Computed values

Zr2Ni2AlBi (I-42d, tetragonal) / r2SCAN / electronic band gap at the r2SCAN level without SOC 0.69 eV